Simulation summary

formula; symmetry; functional; DOS within ~0.4 eV of E_F [states/eV per atom]
Sr₂RhPtN; No. 123; DFT-r2SCAN; 0.338